DFT results

SiHN(C(CH3)(NCH3))(CH3) adsorbed on the Ru(0001) surface / rev-vdW-DF2 / shortest N-Ru distance (adsorbate N, surface Ru) 2.15 Å / shortest C-Ru distance (adsorbate C, surface Ru) 2.16 Å / shortest Si-Ru distance (adsorbate Si, surface Ru) 2.35 Å / longest C-N bond length in the adsorbate 1.48 Å / C–C bond distance in the adsorbate 1.51 Å / nitrogen–silicon bond length in the adsorbate 1.86 Å